Computed values

When an N dangling bond (backed by three Ga) near the interface of Al2SiO5 on GaN(0001) (1.1 Å into the GaN from interface 2, the N face, (000-1), of GaN against Al2SiO5, total charge 0, reaction: N-H + H′2 → N-H′ + HH′) is calculated with DFT-HSE06 (remark: one path at one site in one model; not checked against measurements), the ΔE‡ (forward) is 1.57 eV, the reverse barrier is 1.57 eV and the energy of reaction (final minus initial state) is 0.00 eV. When a Si dangling bond (backed by one Ge, one O and one Si) near the interface of HfO2/SiO2 on Si0.5Ge0.5(001) strained to Si (0.4 Å into the Si0.5Ge0.5 from interface 4, the lower (001) face of Si0.5Ge0.5 against SiO2, total charge 0, reaction: among the atoms of Si• + HF, a step that breaks Hf-F and forms Si-F) is calculated with r2SCAN+rVV10 (remark: one path at one site in one model; a more direct path may be much lower; the reactants have a lower arrangement; not checked against measurements), the ΔE‡ (forward) is 1.64 eV. When an O vacancy near the interface of orthorhombic Hf0.5Zr0.5O2(100) on amorphous Al2O3 (0.8 Å into the orthorhombic Hf0.5Zr0.5O2 from interface 1, total charge 0, reaction: the O vacancy + H2 → 2 H on its cations) is calculated with DFT-r2SCAN (remark: one path at one site in one model; the bonds that change differ from those named; the start was held apart, and is no minimum; a carrier stays in the bands, so the reacting atoms have another charge; not checked against measurements), the ΔE‡ (forward) is 0.46 eV and the energy of reaction (final minus initial state) is -0.11 eV. When a Ge dangling bond back-bonded to three Ge atoms near the GeO2/Ge(001) interface (1.5 Å into the Ge from interface 2, total charge 0, reaction: Ge• + NH3 → Ge-NH2 + H) is calculated with DFT-HSE06 (remark: one path at one site in one model; the bonds that change differ from those named; the released atom ends up bonded, not free; an end point may not be fully relaxed; may include a change elsewhere in the stack; not checked against measurements), the ΔE‡ (forward) is 1.42 eV, the reverse barrier is 1.12 eV and the energy of reaction (final minus initial state) is 0.31 eV. We ran HISS on a near-interface Al-O bond (regular, non-defective) in the Al2O3/Si(001) stack (1.8 Å into the amorphous Al2O3 from interface 1, the upper (001) face of Si against Al2O3, total charge 0, reaction: Al-O + H2O → Al-OH + H-O) (remark: one path at one site in one model; an end point may not be fully relaxed; more than one step, with one saddle converged; the path dips below its start; not checked against measurements) and found that its ΔE‡ (forward) is 0.25 eV. When an O vacancy near the interface of amorphous Al2O3 on amorphous SiO2 (2.6 Å into the amorphous Al2O3 from interface 1, total charge 0, reaction: the O vacancy + H2 → 2 H on its cations) is calculated with HISS (remark: one path at one site in one model; not checked against measurements), the ΔE‡ (forward) is 0.41 eV, the reverse barrier is 2.63 eV and the energy of reaction (final minus initial state) is -2.22 eV. We ran RPBE on a C dangling bond (backed by three Si) near the interface of SiO2 on the polar faces of 4H-SiC (model 3) (0.8 Å into the 4H-SiC from interface 2, the C face, (000-1), of 4H-SiC against SiO2, total charge 0, reaction: C• + H2 → C-H + H) (remark: one path at one site in one model; the same calculation in HSE06 missed its lab check) and found that its ΔE‡ (forward) is 0.17 eV, its reverse barrier is 0.14 eV and its energy of reaction (final minus initial state) is 0.03 eV. When an O vacancy near the SiO2/polar-Al0.25Ga0.75N interfaces (3.0 Å into the amorphous SiO2 from interface 1, the metal face, (0001), of Al0.25Ga0.75N against SiO2, total charge 0, reaction: Si-Si + H2 → Si-H + H-Si) is calculated with HISS (remark: one path at one site in one model; an end point may not be fully relaxed; not checked against measurements), the ΔE‡ (forward) is 0.64 eV, the reverse barrier is 2.18 eV and the energy of reaction (final minus initial state) is -1.54 eV.